First-principles data

With hybrid DFT (HSE06), we obtain for Ca substituting for Sn in inverse spinel Zn2SnO4 in P4_122, no. 91 (remark: a charge may not be stable; the carriers may be the host's own) a highest stable charge of 2 e.
Calculations on the Cu interstitial in 1T-HfS2 with hybrid DFT (HSE06) (remark: a lower state may be missing; this method missed its lab check) yield a highest stable charge of 1 e and a lowest stable charge of 0.00 e.
Calculations on the Ni interstitial in cubic diamond (C) with DD-RSH-CAM (remark: a lower state may be missing; a further charge may be stable; this method missed its lab check) yield a highest stable charge of 1 e and a lowest stable charge of 0.00 e.
Calculations on H on O's site in Pb2ZrTiO6 in R3m (on the 9b site with 1 Ti + 1 Zr neighbours at a mean 2.05 Å) with r2SCAN with HSE06 band edges (remark: this method missed its lab check) yield a highest stable charge of 1 e and a lowest stable charge of -1 e.
With hybrid DFT (HSE06), we obtain for the Ar interstitial in ferroelectric LiTaO3 (remark: the carriers may be the host's own; a lower state may be missing; the guest may have taken a host atom's site; this method missed its lab check) a highest stable charge of 4 e and a lowest stable charge of 0.00 e.
With r2SCAN with HSE06 band edges, we obtain for the Cr interstitial in wurtzite AlN (remark: a lower state may be missing) a highest stable charge of 3 e and a lowest stable charge of 0.00 e.
With hybrid DFT (HSE06), we obtain for Si substituting for Sr in tausonite (SrTiO3) (remark: the perfect host is probably unstable at 0 K; a further charge may be stable) a highest stable charge of 2 e and a lowest stable charge of 0.00 e.
With DD-RSH-CAM, we obtain for interstitial C in ZrO2 in P42/nmc (remark: a further charge may be stable; a lower state may be missing; this method missed its lab check) a highest stable charge of 4 e and a lowest stable charge of 0.00 e.
Calculations on Mn on Si's site in diamond cubic Si in Fd-3m with hybrid DFT (HSE06) (remark: this method missed its lab check) yield a highest stable charge of 1 e and a lowest stable charge of -1 e.
With r2SCAN with HSE06 band edges, we obtain for Co substituting for Si in ordered Ge0.25Si0.75 in P-4m2, no. 115 (an ordered alloy, on the 1c site with 4 Si neighbours at a mean 2.36 Å) (remark: this method missed its lab check) a highest stable charge of 1 e and a lowest stable charge of -1 e.
With hybrid DFT (HSE06), we obtain for Hf on Al's site in Al7BN8 in Cm (an ordered alloy, on the 4b site with 4 N neighbours at a mean 1.90 Å) (remark: a lower state may be missing; this method missed its lab check) a highest stable charge of 1 e.
Calculations on N substituting for Sb in B3 AlSb with r2SCAN+rVV10 with HSE06 band edges yield a highest stable charge of 0.00 e.
Calculations on Cr substituting for Ga in zinc-blende GaSb with hybrid DFT (HSE06) (remark: this method missed its lab check) yield a highest stable charge of 0.00 e.
Calculations on H substituting for O in ZnInGaO4 in R3m, no. 160 (on the 3a site with 1 Ga + 3 Zn neighbours at a mean 1.98 Å) with DD-RSH-CAM (remark: a further charge may be stable; this method missed its lab check) yield a highest stable charge of 1 e and a lowest stable charge of 0.00 e.
With hybrid DFT (HSE06), we obtain for In substituting for Ge in alpha-GeSe (remark: a charge may not be stable; not checked against measurements) a highest stable charge of 1 e and a lowest stable charge of -1 e.
Calculations on Mo substituting for Ce in cubic CeO2 with r2SCAN with HSE06 band edges (remark: a further charge may be stable) yield a highest stable charge of 2 e and a lowest stable charge of 0.00 e.
With DD-RSH-CAM, we obtain for Be substituting for Ga in CuAu-I Ga0.5Al0.5As (an ordered alloy) (remark: this method missed its lab check) a highest stable charge of 0.00 e and a lowest stable charge of -1 e.
Calculations on Cl substituting for P in zinc-blende InP in F-43m, no. 216 with r2SCAN+rVV10 with HSE06 band edges (remark: a further charge may be stable) yield a highest stable charge of 2 e and a lowest stable charge of 0.00 e.
With hybrid DFT (HSE06), we obtain for W substituting for In in zinc-blende InAs (remark: a further charge may be stable; this method missed its lab check) a highest stable charge of 1 e and a lowest stable charge of 0.00 e.
Calculations on the As interstitial in α-SnO in P4/nmm, no. 129 with hybrid DFT (HSE06) (remark: a lower state may be missing; this method missed its lab check) yield a highest stable charge of 0.00 e and a lowest stable charge of -1 e.
With DD-RSH-CAM, we obtain for Zr on Ca's site in CaF2 in Fm-3m (remark: a further charge may be stable) a highest stable charge of 2 e and a lowest stable charge of 0.00 e.
Calculations on Fe substituting for Ga in alpha-Ga2O3 with r2SCAN with HSE06 band edges (remark: a further charge may be stable; this method missed its lab check) yield a highest stable charge of 2 e and a lowest stable charge of -1 e.
With hybrid DFT (HSE06), we obtain for the Ar interstitial in wurtzite ZnO in P6_3mc, no. 186 (remark: a lower state may be missing; the carriers may be the host's own; this method missed its lab check) a highest stable charge of 1 e and a lowest stable charge of 0.00 e.
Calculations on an adatom of B on free-standing monolayer 2H-WSe2 with dielectric-dependent range-separated hybrid r2SCAN (remark: a further charge may be stable) yield a highest stable charge of 1 e and a lowest stable charge of -1 e.